Calculated properties

Calculations on TiTeSe [C2/m] with r2SCAN+D4, for the best-conducting or the mean polarisation (remark: above a zero of ε1 at 0.44 eV that is too damped to count) yield a first plasmon energy E_p (best-conducting or mean polarisation) of 6.45 eV.
With r²SCAN, we obtain for yttrium silicide (Y2Si3) [Imm2] an incompressibility of 82 GPa.
Calculations on intermetallic BaCaBi [P4/nmm] with r2SCAN+rVV10 (remark: the magnetic order is undecided) yield a largest atomic magnetic moment of 0.20 μB, a J_s of 0.10 T, a magnitude of the spin polarization at the Fermi level of 89 % and a ferromagnetic stabilization energy relative to the lowest competing magnetic order of 3 meV per magnetic atom.
With HSE06+D3, we obtain for GeSb2Te4 (GST124) [R3m] a computed direct band gap of 0.22 eV, a density of 6.62 g/cm³ and an energy relative to competing phases of 9 meV/atom. Experiment gives GeSb2Te4 (stable, layered, R-3m) a density of 6.467 g/cm³ (calculated from lattice parameters).
Calculations on tetragonal NaTaO3 [P4/mbm] with HSE06 yield a computed E_gap of 3.81 eV. When NaTaO3 (orthorhombic, Pnma) is measured, the band gap is 4.1 eV (direct).
Calculations on MgIn2O4 (magnesium indium oxide) [Fd-3m] (temperature: 300, mass of: In, mass: 96.0) with Boltzmann equation in PET-MAD, on a structure that the potential relaxed and DFT didn't, with In's mass set to 96 yield an off-diagonal share of the phonon thermal conductivity at 300 K (BTE, machine-learned force field, mass of one atomic species changed) of 2.49 %, a 4ph share of the total scattering rate of heat-carrying phonons at 300 K (phonon BTE with an ML potential, mass substitution on one element) of 3.5 %, a mean free path above which phonons carry half of the heat at 300 K (Boltzmann transport equation, machine-learned potential, altered mass for one element) of 175.6 nm, a lattice thermal conductivity along the a axis at 300 K from the Boltzmann transport equation using a machine learning interatomic potential, with the mass of one element altered of 25.26 W m⁻¹ K⁻¹, a MLIP-based phonon thermal conductivity in the b direction at 300 K from Boltzmann transport theory with one element's mass artificially altered of 25.26 W m⁻¹ K⁻¹ and a lattice thermal conductivity along the c axis at 300 K (BTE, machine-learning potential) with the atomic mass of one element changed of 25.26 W m⁻¹ K⁻¹.
With r2SCAN+rVV10, we obtain for yttrium indium selenide (Y5InSe4) [I4/m] a heat of formation of -1.77 eV atom⁻¹.
Calculations on a (101) slab of cerussite (lead carbonate) [Pnma] with r2SCAN+rVV10 yield an ionization potential (IP) of 6.14 eV.
With r2SCAN0, of the electrons alone, at long wavelengths, we obtain for Al9Si2O16(BO3) [Cm] a Δn of 0.024 and a refractive index (RI) of 1.601.
Calculations on Sr4SbI5 [C2/m] with r2SCAN+rVV10 yield an incompressibility of 18 GPa.
With r2SCAN+U, we obtain for copper tantalum oxide (Cu11Ta6O26) [P-1] a shear modulus of 42 GPa and a Young's modulus E of 108 GPa.
With a learned potential, Reuss's bound at 300 K, on a structure that the potential relaxed and DFT didn't, we obtain for zirconium cobalt nitride (Zr4CoN2) [Cmcm] a Reuss bulk modulus at 300 K from a machine-learning interatomic potential of 186.1 GPa.
With an optimally tuned hybrid (PBE-based, with a spin-orbit correction), we obtain for magnesium zinc sulfide (MgZn3S4) [P-43m] a min. direct gap minus E_g (optimally tuned hybrid DFT) of 0.00 eV.
With r2SCAN+rVV10, we obtain for a (21-30) slab of tungsten nitride (W5N6) [P63/mcm] a surface energy σ of 3.36 J m⁻².
Calculations on intermetallic HfRhZn [Cmcm] with r2SCAN+rVV10 yield a total magnetic moment per atom of 0.00 Bohr magnetons per atom.
With r²SCAN, we obtain for intermetallic DyTh3Pd12 [P4/mmm] a minimum plasma frequency over polarization directions of 3.38 eV, an intermediate principal plasma energy normalized to the largest of 1, a solar-weighted absorptance of a planar surface of 52 %, a T_vis (daylight, 10 nm thick film) of 18 %, a plasmonic quality factor −ε_1/ε_2 at 633 nm of 0.00 and a 633 nm reflectivity of 50 %.